r2SCAN+rVV10 predicts that the reaction Hf* + 4 F* + H2O(g) → Hf vacancy + HfF3(OH)(g) + HF(g) at a top Hf atom (originally bonded to 6 F) on (100) facet of HfF$_{4}$ (1.52 nm² cell) (remark: this method missed its lab check on which materials etch) has an overall reaction energy per atom removed of 4.14 eV.

DFT (r2SCAN) gives a bcc Mo bicrystal with Y at its Σ3 (110) twist boundary (substituting on the most open Mo site, one solute atom per 0.84 nm²) (remark: this method missed its lab check) a segregation energy from a substitutional site in bulk Mo (negative if bound) of -0.05 eV.

BEEF-vdW on rev-vdW-DF2 geometries gives an ordered monolayer of the alcohol C10H5F17O (R-OH → RO* + ½ H2, R = 1H,1H,2H,2H-perfluorodecyl) on (111) face of bare nickel (3.21 molecules per nm², 1 per cell) (remark: not checked against measurements; uncertain by about 0.2 μB) a change in the ferromagnetic slab's spin moment on coating of 0.1 μB per molecule.

DD-PBE0 on HSE06 geometries gives Mn on Si's site in 3C-SiC (space group F-43m) (3C polytype, charge -1, spin 2, about Cs symmetry, nucleus: Si with 4 C at 1.86 to 1.90 Å, 3.07 Å from the atom with the most spin, mean of 4 alike, the higher in isotropic coupling's size of 2 such) a net spin on the atom (in its Voronoi cell) of 0.018 electrons.

DFT (PBEsol) predicts that non-crystalline Ru$_{36}$W$_{24}$N$_{40}$ (melt-quenched) (remark: a learned potential made the glass) has a shortest distance from W to the nearest W of 2.63 Å, a shortest distance from W to the nearest Ru of 2.38 Å, a shortest distance from W to the nearest N of 1.84 Å, a shortest distance from Ru to the nearest Ru of 2.39 Å, a shortest distance from Ru to the nearest N of 1.89 Å and a shortest distance from N to the nearest N of 2.38 Å.

DFT (r2SCAN) gives a free-standing 3.15 nm thick (100) film of OsAl (space group Pm-3m) (21 atomic layers, both faces Al-terminated, 300 K, current along [011]) (remark: not checked against measurements) a ballistic conductance per width of 47.0 G₀/nm, a ballistic conductance per cross-sectional area of 1.16 ×10¹⁵ S/m², a ratio to the bulk's ballistic conductance per area of 0.851 and a ratio to the bulk's conductivity (at the same constant relaxation time) of 0.808.

transition-state theory on rev-vdW-DF2 predicts that an isolated Mg adatom on clean β-Mo$_{2}$N(001) (remark: the same calculation in r2SCAN+rVV10 missed its lab check on barriers) has a rate per path of hopping in the easiest direction (25 °C) of 4.1e+06 s⁻¹, a rate per path of hopping in the easiest direction (100 °C) of 7e+07 s⁻¹, a rate per path of hopping in the easiest direction (250 °C) of 1.8e+09 s⁻¹ and a rate per path of hopping in the easiest direction (400 °C) of 1.1e+10 s⁻¹.

DD-PBE0 on HSE06 geometries gives interstitial Ir in alpha-quartz SiO2 (space group P3221) (charge +2, spin 1/2, about C1 symmetry, nucleus: O with 2 Si at 1.62 to 1.64 Å, 2.78 Å from the atom with the most spin) an isotropic ¹⁷O hyperfine coupling a of -13.1 MHz, an axial ¹⁷O hyperfine coupling b (A∥ = a + 2b) of -4.10 MHz, a quadrupole coupling eQVzz/h of ¹⁷O of -5.45 MHz and a net spin on the atom (in its Voronoi cell) of 0.028 electrons.

RPBE on rescaled r2SCAN geometries predicts that the V_N–S complex in tungsten mononitride (space group #221) (S next to 4 W and 8 N) (remark: not checked against measurements; the lowest interstitial has a host atom off its site, which may take a high barrier to reach; in the undisturbed crystal it would dissolve less, bind to vacancies more strongly and perhaps move faster) has a binding energy of interstitial S to the vacancy (positive if they attract, without zero-point energy) of 3.38 eV and a binding energy of interstitial S to the vacancy (positive if they attract, with zero-point energy from r2SCAN) of 3.37 eV.

LDA on PBEsol geometries predicts that randomly distributed substitutional Si on Co sites in dicobalt silicide (space group #62) (6.2 per 100 lattice sites, or 9% of the Co sites, begun with parallel moments) (remark: any ferromagnetism of this host is weak, and may not be real) has a density of states at the Fermi level of 0.87 states/(eV atom).

HSE06-D3(BJ)//r2SCAN+rVV10 with a ωB97M-V cluster correction predicts that the etch step (*Ge)2(*SiH)Ge• + HBr(g) → (*Ge)2(*SiH)GeBr + H(g) (the dangling bond taking Br from HBr) on Si0.5Ge0.5(100)-(2×1), with one H on each dimer atom (1.22 nm² cell) (remark: r2SCAN+rVV10 missed its lab check on barriers; a lower path may exist; no saddle was found; one random arrangement of the alloy; semilocal DFT tends to lower or remove radicals' barriers) has an activation barrier (from the adsorbed state) of 0.75 eV.

PBEsol on rescaled r2SCAN geometries gives a suspended (110)-oriented film, 0.47 nm in thickness, of hafnium disilicide (space group #63) (8 atomic layers, both faces Si-terminated and cut 0.38 Å above the next Si layer, 300 K, current along [001]) (remark: not checked against measurements) a ballistic conductance per width of 4.47 G₀/nm, a ballistic conductance per cross-sectional area of 0.736 ×10¹⁵ S/m², a ratio to the bulk's ballistic conductance per area of 1.75 and a ratio to the bulk's conductivity (at the same constant relaxation time) of 1.33.

harmonic transition-state theory on RPBE//rev-vdW-DF2 gives SiH$_{2}$I$_{2}$* → SiH$_{2}$I* + I* on tetragonal WSi$_{2}$(112), Si-terminated, 9.6 CO nm⁻² precoverage (1.24 nm² cell) (remark: the layer has a lower arrangement that the search missed; the barrier may be too high, as the path starts above the reactants' lowest state; the surface itself rearranges; counts from the reactant's rearranged layer; the top may be too high, as its layer is in a higher form than the reactant's; the search may have missed a lower arrangement of the layer; may include a further rebuilding of the surface; the layer is metastable; only an estimate, as no saddle converged) a log10 of the reaction probability per collision from the gas (300 °C, if the layer doesn't block it) of -20.6.

r2SCAN+rVV10 gives the reaction Si-O + NH3 → Si-NH2 + H-O of one molecule with one Si-O bond in glassy Hf$_{2}$Si$_{2}$O$_{5}$N$_{2}$ (at one 1.65 Å bond picked as typical, with the attacked Si bonded to 2 O and 2 N, and the leaving O to 1 Si and 2 Hf at angles of 85° and 133° to the bond, with the molecule beside it, before it reacts) (remark: a learned potential made the glass; other bonds change too) a Bader charge of the attacked Si of 3.13 e, a Bader charge of the leaving O of -1.47 e, a Bader charge of the molecule's N of -1.26 e and a Bader charge of the transferred H of 0.46 e.

DFT (r2SCAN) predicts that Ge on the La site adjacent to Si on the La site in A-lanthanum oxide (charge 0, C1 but nearly Cs symmetry, local vibrational mode: the 3rd highest of 4 found about its light atoms, mainly a stretch of O-Si) has a share of the mode's kinetic energy (on an O 1.66 Å from the defect's Si) of 0.59, a share of the mode's kinetic energy (on the defect's Si) of 0.26, a share of the mode's kinetic energy (on an O 1.64 Å from the defect's Si) of 0.12 and an angle of the motion from the c axis (for the defect's Si) of 27 degrees.

DFT (r2SCAN) gives an O atom (bonded to 2 In and 1 Ga; 3.93 Å from the defect) at an O vacancy with one H 2.7 Å away (charge -1; as H on metal; the missing O was bonded to 1 In, 1 Ga and 1 Zn; the metals nearest to the vacant site are Ga at 1.6 Å, Zn at 1.7 Å, In at 2.3 Å, Zn at 3.2 Å and Zn at 3.7 Å) in amorphous InGaZnO_x (In/Ga/Zn molar ratio 5/1/6) (remark: not checked against measurements; a learned potential made the glass; it may ionize in a larger cell; metals trap two of the electrons, and in HSE06 such forms are almost never as stable as charge +1; without the cell's charged background, about 0.2 eV higher per unit of positive charge; with the core hole its sign may differ) an initial-state O 1s binding-energy shift (relative to its element's mean in the defect-free film) of 0.06 eV and an initial-state O 1s binding-energy shift (relative to the same atom without the defect) of -0.19 eV.

HSE06-D3//r2SCAN+rVV10 gives Ru(EtCp)2 adsorbed on chlorinated rutile TiO2(110), with 2.6 terminal Cl and 2.6 bridging Cl per nm² (coverage 0.87 per nm², intact) (remark: not checked against measurements; its spin isn't that in which it was relaxed; the program warned about an electronic state; the gap nearly closes, so it's sensitive to the cell and method; depends on the slab's thickness) an adsorption energy (negative if bound) of -1.19 eV.

LAK with a full core hole on r2SCAN geometries gives an O atom (of a hydroxyl; neighbours In at 2.21 Å (which has 6 O), In at 2.24 Å (5 O), In at 2.37 Å (6 O); H at 0.992 Å; 0.99 Å from the defect) at interstitial H (charge +1; as a hydroxyl; nearest metals Ga at 2.5 Å, In at 2.6 Å, In at 2.6 Å, In at 2.9 Å and In at 3.1 Å) in amorphous InGaZnO_x (In/Ga/Zn molar ratio 5/1/3) (remark: such values missed their lab check; a learned potential made the glass) a shift of the onset of the O K-edge absorption (relative to the same atom without the defect) of 1.97 eV and a shift of the centroid of the O K-edge absorption (relative to the same atom without the defect) of 1.23 eV.

RPBE on r2SCAN geometries gives Rh migration by the vacancy mechanism in Nb2N (space group P-31m) (on Nb's site, paired with a vacancy of Nb) (remark: not checked against measurements; activation energies built on it missed their lab check) a migration barrier (within the (001) plane) of 2.85 eV, a upper bound on the migration barrier (in all three dimensions) of 3.06 eV and a top of the highest hop in which the guest moves (above the lowest guest-vacancy pair) of 1.83 eV.

DFT (PBEsol) gives the band of the symmetric Sn-C stretch of CH3 bonded to Sn (one mode per cell) at the reacting site before the step O-SnMe3* + H2O → O-SnMe2(OH)* + CH4 (earlier: SnMe4 binds at O-H and loses Me as CH4) on amorphous InGaZnO$_{4}$ surface with 6.9 OH groups per nm² (1.2 nm² cell) (remark: such values missed their lab check in r2SCAN+rVV10; one small patch, and a learned potential made the glass) a harmonic wavenumber of 496 cm-1.

DFT (r2SCAN) gives C-doped InAlP$_{2}$ (P-4m2, 6.25% of Al sites substituted, 6.8×10²⁰ cm⁻³) (ordered alloy, periodic array of neutral dopants, at the undoped r2SCAN lattice, site symmetry m, no spin-orbit coupling) (remark: not checked against measurements; another form is close in energy, and other methods may prefer it) a shift on doping of the lowest level into which the valence band edge splits (majority spin) of 0.008 eV, a spectral weight of the lowest level into which the valence band edge splits (majority spin) of 47 %, a shift on doping of the second-lowest level into which the valence band edge splits (majority spin) of 0.081 eV, a spectral weight of the second-lowest level into which the valence band edge splits (majority spin) of 30 %, a shift on doping of the third-lowest level into which the valence band edge splits (majority spin) of 0.478 eV and a spectral weight of the third-lowest level into which the valence band edge splits (majority spin) of 10 %.

r2SCAN+rVV10//rev-vdW-DF2 predicts that the reaction Ta((CH3)3CN)(HN(CH3)2)(NH2)* → Ta((CH3)3CN)(NH2)* + HN(CH3)2* on N-terminated ε-TaN(10-11) (remark: this method puts whole depositions too far uphill) has a reaction energy (each species adsorbed separately) of -0.43 eV.

ωB97M-V//ωB97X-D3(BJ) gives the gas-phase dissociative ionization e⁻ + Cr(CO)5(OH2) → Cr(CO)5 + H2O⁺ + 2 e⁻ (remark: not checked against measurements) a thermochemical threshold energy at 0 K of 13.20 eV.

DFT (r2SCAN) predicts that Nb on the Zr site adjacent to Sc on the Zr site in baddeleyite (zirconia) (in its lowest form at each charge) (remark: the supercell may bias an open shell's anisotropy; not checked against measurements) has a slope of the formation energy with tensile biaxial strain in the (001) plane (charge -1, Fermi level at the valence band top) of 28 meV/% and a slope of the formation energy with tensile strain under uniaxial stress along [100] (charge -1, Fermi level at the valence band top) of -29 meV/%.

r2SCAN+rVV10 gives In on Zn's site in MgZnSe2 (space group P-4m2) (an ordered alloy) a Bader charge of the In atom (defect charge +1) of 1.19 e.

rev-vdW-DF2 predicts that the surface reaction RhCl(PF₃)₂_ads → Rh(PF₃)₂_ads + Cl_ads on Rh(211) with 7.9 × 10¹⁴ cm⁻² of preadsorbed O (supercell area of 1.78 nm²) (remark: the barrier may be far too high, as the path may not begin at the reactant's lowest pose; the saddle has no imaginary mode on a rigid slab; the layer rearranges into a higher form than its reference, and a lower one may exist) has a Rh-Cl distance in the transition state (breaking bond) of 3.89 Å, a net Bader charge on the adsorbate in the transition state of -0.30 e and a zero-point correction to the forward barrier of -0.01 eV.

harmonic transition-state theory on rev-vdW-DF2 predicts that the reaction Hf(CH3)(Cp)* → Hf(CH3)* + (Cp)* on Hf/N-terminated HfN(100) (remark: this method missed its lab check on barriers; DFT didn't follow the whole path) has a log10 of the forward rate constant in s⁻¹ (200 °C) of -3.5, a log10 of the forward rate constant in s⁻¹ (300 °C) of -0.7, a log10 of the forward rate constant in s⁻¹ (400 °C) of 1.2 and a log10 of the backward rate constant in s⁻¹ (300 °C, per site at unit coverages) of 9.3.

hybrid DFT (HSE06) gives an As vacancy near the interface of HfO2 on GaAs(110) (0.9 Å into the GaAs from interface 1, the upper (110) face of GaAs against HfO2, at a site bonded to 3 Ga + 1 Hf) (remark: one site in one model) a net spin moment (charge state +3) of 0.00 μB and a shortest distance across the vacancy, Ga-Hf (charge state +3) of 3.24 Å.

r2SCAN+rVV10 predicts that wurtzite AlN with Ca on 8.33% of the cation sites and Hf on 8.33% of the cation sites ((0001) film at -3% biaxial strain, one quasi-random Al40Ca4Hf4N48 cell, uniform polarization reversal through the layered hexagonal structure) (remark: not checked against measurements) has a switching barrier of 591.5 meV per formula unit, an energy of the reversed state relative to the start, with the dopants left in place of 19.0 meV per formula unit and a spontaneous polarization (half the charge switched along c) of 138.7 μC/cm².

DFT (r2SCAN) gives tungsten carbide (space group #187) (WC-type structure, in shear on (0001) along [2-1-10], other stresses relaxed) (remark: past the first instability in r2SCAN) a lowest phonon frequency (over a small supercell's wavevectors without the translations, negative if imaginary, at 17.5% shear strain) of 2.14 THz and a lowest phonon frequency (over a small supercell's wavevectors without the translations, negative if imaginary, at 21% shear strain) of -3.65 THz.

r2SCAN+rVV10 predicts that Ce-substituted Pbca ZrO$_{2}$ (antipolar orthorhombic), Ce/(all cations) = 12.5% (clamped to the polar phase's (001) plane at -2% biaxial strain, in its own lowest orientation, one quasi-random Zr28Ce4O64 cell) (remark: not checked against measurements) has an energy relative to the polar Pca21 film of -33.2 meV per formula unit.

hybrid DFT (HSE06) gives Ge on the Al site adjacent to a N monovacancy in wurtzite aluminum nitride (space group #186) (net spin 0 μB at charge 0 and 1 μB at charge -1, in a metastable form at charge 0) (remark: one charge is never the lowest (negative U); such energies were too low in their lab check) a vertical emission energy if radiative (electron capture at charge 0) of 0.11 eV, a vertical photoionization energy (electron release from charge -1) of 1.66 eV, a vertical emission energy if radiative (hole capture at charge -1) of 3.94 eV and a vertical photoionization energy (hole release from charge 0) of 5.48 eV.